Calculated properties

crystal, symmetry, system, functional, remark, result
Ga replacing Si near the interface of Si₃N₄ on the polar GaN surfaces, -, "5.0 Å into the amorphous Si3N4 from interface 2, the N face, (000-1), of GaN against Si3N4, at a site bonded to 4 N", HSE06, one site in one model; involves a charge at which the stack's own anions bond to each other; this method missed its lab check, +1/0 trap level above the GaN valence band edge 1.97 eV; E_CBM(GaN) − ε(+1/0) 1.24 eV; thermodynamic transition level ε(+1/0) relative to the valence band maximum of amorphous Si₃N₄ 1.54 eV; (+1/0) charge transition level below the CBM of amorphous Si₃N₄ 2.90 eV
the aqueous cleavage of the Si-O bond of Si(OSiH3)(CH3)2-OSiH3 (a cluster model of a low-k organosilicate) by H3PO4 with H3O⁺, -, "3 further explicit waters, etchant at 1 mol/L, its parts already together, associative path", r2SCAN-D4/SMD//B3LYP-D4, this method missed its lab check; the change with temperature is unreliable, common logarithm of the transition-state theory (TST) rate per bond per second with 1 molar pre-associated etchant at 80 °C -1.7; common logarithm of the transition-state theory (TST) rate per bond per second with 1 molar pre-associated etchant at 160 °C -0.8
"antipolar orthorhombic (Pbca) Hf₀.₅Zr₀.₅O₂ doped with 12.5 cat.% Gd, charge-compensated by oxygen vacancies on 3.12% of the O sites", -, "clamped to the polar phase's (001) plane at +2% biaxial strain, in its own lowest orientation, one quasi-random Hf14Zr14Gd4O62 cell", HSE06 on r2SCAN+rVV10 geometries, not checked against measurements; 4f levels left out, "E_HOMO − E_HOMO(polar Pca2_1 film), anion-aligned -0.05 eV; CBM relative to the polar Pca21 film's CBM, anion-aligned 0.06 eV"
Al₃Ru₂, "I4/mmm, tetragonal", "Nb diffusing by the vacancy mechanism, on Al's site, paired with a vacancy of Al", optB86b-vdW on r2SCAN geometries, "not checked against measurements; a lower, disordered structure isn't counted; an upper bound; activation energies built on it missed their lab check", "in-plane migration barrier, (001) plane 1.16 eV; E_m (3D), upper bound 3.70 eV; peak energy of the highest impurity–vacancy exchange step, measured from the most strongly bound impurity–vacancy pair 1.07 eV"
gaseous CBr3I, -, name: tribromoiodomethane, binary-encounter-Bethe (BEB) theory on G0W0 levels//ωB97X-D3(BJ), not checked against measurements, "σ_ion (total, electron impact, 70 eV) 19.9 Å²; σ_ion (total, electron impact, 100 eV) 18.5 Å²; σ_ion (total, electron impact, 200 eV) 13.7 Å²; σ_ion (total, electron impact, 500 eV) 7.61 Å²; σ_ion (total, electron impact, 1000 eV) 4.51 Å²"
amorphous phase of In-Ga-Zn-O with 2:1:2 cation stoichiometry, -, "91 O atoms, defect-free, quenched sample 6", r2SCAN, not checked against measurements; a learned potential made the glass, "average initial-state chemical shift in O 1s binding energy for the 15 atoms coordinated to 3 In and 1 Zn, with respect to the mean over all oxygen atoms 0.11 eV; average initial-state chemical shift in O 1s binding energy for the 4 atoms coordinated to 1 In and 2 Ga, with respect to the mean over all oxygen atoms 0.17 eV; site-averaged initial-state O 1s core-electron binding energy (CEBE) shift in the 1 In + 1 Ga + 1 Zn coordination environment (8 sites, zero at the mean of all O) -0.27 eV; site-averaged initial-state O 1s core-electron binding energy (CEBE) shift in the 1 In + 1 Ga + 2 Zn coordination environment (12 sites, zero at the mean of all O) 0.26 eV; average initial-state chemical shift in O 1s binding energy for the 4 atoms coordinated to 1 In and 3 Zn, with respect to the mean over all oxygen atoms 0.29 eV"
bare Ru(0001), -, "band of the skeletal bend at C bonded to O, two Ru and W (mixed with the W-C stretch of C bonded to O and W; the 2nd highest in wavenumber of 3 such; one mode per cell) at the reacting site after the step W(CO)6 → W(CO)5* + CO*, 1.0 nm² cell", r2SCAN+rVV10, such values missed their lab check in r2SCAN+rVV10; the product may have lower forms, harmonic vibrational wavenumber ν̃ 394 cm-1
"NH₂/NH-terminated β-Si₃N₄(0001) (6.0 NH₂ nm⁻², 6.0 NH nm⁻²)", -, "band of the N-H stretch of hydrogen-bonded NH2 bonded to Si (the lower in wavenumber of 2 such; one mode per cell) at the reacting site after the step N-HfCl(NH2)2* + NH3 → N-Hf(NH2)3* + HCl (earlier: HfCl4 binds at N-H and loses Cl as HCl, then NH3 replaces the grafted group's Cl with NH2, releasing HCl (twice)), 1.5 nm² cell", rev-vdW-DF2, such values missed their lab check in r2SCAN+rVV10; the product may have lower forms, harmonic vibrational wavenumber ν̃ 3113 cm-1
"InGaZnO₄:Br (R3m, 2.78% substitution on the O site, [Br] = 1.4×10²¹ cm⁻³)", -, "crystal with Ga and Zn in separate layers, periodic array of neutral dopants, site beside 1 Ga and 3 Zn, at the undoped r2SCAN lattice, site symmetry m, no spin-orbit coupling", r2SCAN, the same calculation in HSE06 missed its lab check, calculated doping-induced band gap change between the host-like band edges 0.147 eV
the reactant complex of the gas-phase insertion HfI4 + SiF2 → Hf(SiF2I)I3, -, singlet, ωB97X-D3(BJ), -, Hf–I distance (bond broken in the reaction) 2.78 Å; Mayer bond order of the reaction's scissile Hf–I bond 0.79; distance between the Hf and Si atoms that become bonded in the reaction 3.52 Å; Mayer bond index of the Hf-Si bond that the reaction creates 0.03; distance between the Si and I atoms that become bonded in the reaction 2.82 Å; Mayer bond index of the Si-I bond that the reaction creates 0.54
cubic BN, -, substitutional Rh impurity at the B site, HSE06, -, minimum Rh–N interatomic distance in charge state +2 1.81 Å; magnitude of the Rh displacement from its lattice site for defect charge +2 0.03 Å; minimum Rh–N interatomic distance in charge state +1 1.84 Å; magnitude of the Rh displacement from its lattice site for defect charge +1 0.09 Å; minimum Rh–N interatomic distance in charge state 0 1.86 Å; magnitude of the Rh displacement from its lattice site for defect charge 0 0.01 Å
amorphous phase of In-Ga-Zn-O with 3:1:1 cation stoichiometry, -, "O atom (bonded to 1 In, 1 Ga and 2 Zn; 3.01 Å from the defect) at an O vacancy holding one H (charge +1; as H on metal; the missing O was bonded to 3 In; nearest metals In at 2.0 Å, In at 2.1 Å, In at 2.3 Å, Zn at 2.8 Å and Ga at 3.3 Å)", LAK on r2SCAN geometries, such values missed their lab check; a learned potential made the glass; includes a lasting rearrangement of the glass, ¹⁷O quadrupolar coupling constant C_Q -2.06 MHz